When InBiO$_4$ [C2/c] is calculated with HSE, the calculated smallest direct gap is 1.126 eV.
When InAl$_2$Ga$_3$N$_6$ [P1] is calculated with r2SCAN+D3(BJ), the formation energy is -0.9 eV per atom.
We ran r²SCAN on NaLiAg$_2$HfS$_4$ [P-42m] (+2% biaxial strain parallel to (001), zero out-of-plane strain) and found that its mean distance to the nearest neighbour is 2.519 Å, its shortest distance from Hf to its first shell of neighbours is 2.397 Å and its longest distance from Hf to its first shell of neighbours is 2.397 Å.
When MgLa2TlN [P4/mmm] is calculated with r2SCAN-L, the density of states within about 0.2 eV of the Fermi level is 0.321 states/eV per atom.
When In$_7$PAs$_6$ [R3m] (uniaxial strain ε = -2% along [11-20]) is calculated with GGA-PBEsol, the lowest optical phonon at the zone centre (negative if imaginary) is 24.07 cm⁻¹.
We ran vdW-DF-cx on LiCu$_2$PSe$_4$ [I-42m] and found that its volume is 22 Å³ per atom.
We ran PET-MAD-S 1.6 (machine-learned potential) on Cs$_4$In$_4$PoTe$_3$ [I4mm] and found that its volume is 44 Å³ per atom.
We ran GGA-PBEsol on Mg$_3$Cd$_3$Zn$_2$O$_8$ [P4mm] (remark: without LO-TO splitting) and found that its highest zone-center phonon frequency is 613 cm⁻¹.